First-principles data

Crystal & Case & Theory & Remark & Result \\
\hline
dried amorphous SiO2, with strained, exposed Si and 1.4 free OH per nm² & Cl atom (in Cl4MoO; bonded to Mo; accepting an H bond from O; one of 4 alike) of reacted MoOCl4 (inserted into a surface Si-O bond), coverage 0.69 per nm² & PBEsol ΔSCF on r²SCAN+rVV10 geometries & its lab check passed, but had no case like this; one small patch, and a learned potential made the glass; the surface is metastable, as it has a lower form; other products may be lower & Cl 2p3/2 XPS binding energy referred to the vacuum level of the surface before adsorption and calibrated to a single measured peak 204.58 eV \\
O(2×2)/Ru(0001) surface with hcp-site O at 1/4 ML coverage & Cl atom (bonded to 3 Ru of the surface; one of 2 alike) of reacted PCl3 (split into ClP (on O and Ru) and 2 × Cl (on Ru)), coverage 0.99 × 10¹⁴ cm⁻² & r²SCAN ΔSCF on r²SCAN+rVV10 geometries & its lab check passed, but had no case like this; other products may be lower & BE(Cl 2p3/2) relative to the Fermi edge with single-line experimental calibration 198.42 eV \\